Calculated properties

## La4Rh6Ni6Si (space group Im-3m)
GGA-PBE results
net magnetic moment: 0.14 μB/atom

## Sr2MnFeO6 (space group P4/mmm), +2.25% shear strain between [110] and [001]
WC results
net magnetic moment: 0.65 μB/atom

## MnNi (space group R-3m), on the lattice of MoNi
GGA-PBE results
net magnetic moment: 2.01 μB/atom

## WReS4 (space group P-6m2)
r²SCAN+rVV10 results
net magnetic moment: 0.16 μB/atom

## Cr3O2Se (space group P-6m2), at 5 GPa
GGA-PBEsol results
remark: doubtful
net magnetic moment: 1.14 μB/atom

## ZnMnO2 (space group C2/m)
LDA+U results
net magnetic moment: 0.00 μB/atom

## Co2Cu (space group P-3m1)
GGA-PBE results
net magnetic moment: 1.04 μB/atom

## CoCuNi (space group P3m1)
optB88-vdW results
net magnetic moment: 0.68 μB/atom